Calculated properties

When a free-standing (100) slab of polar orthorhombic (Pca21) HfO2 with 6 cation layers (polar axis c, with 2 HCl taken up on each face per 25 Å² cell) is calculated with r2SCAN+rVV10 (remark: not checked against measurements; sensitive to the arrangement of H; the k-mesh can miss a band edge), the χ (bulk CBM, two-surface average) is 3.82 eV.
When a free-standing ZrO2 slab (parent phase: monoclinic P21/c, orientation: (-111), cation layers: 2) (with 4 × (O replaced by 2 F) on each face per 44 Å² cell) is calculated with r2SCAN+rVV10 (remark: not checked against measurements; it may have no barrier to the lower form; only metastable; the k-mesh can miss a band edge), the electron affinity from the bulk band edge for the surface with the higher vacuum level is 5.63 eV and the electron affinity (EA) based on the bulk conduction band edge, on the side where the vacuum level is lower is 5.57 eV.
We ran r2SCAN+rVV10 on a free-standing Hf0.5Zr0.5O2 slab (parent phase: monoclinic P21/c, orientation: (-101), cation layers: 16) (Hf and Zr in alternate planes, bare) (remark: not checked against measurements; the k-mesh can miss a band edge) and found that its χ (bulk CBM, two-surface average) is 2.62 eV.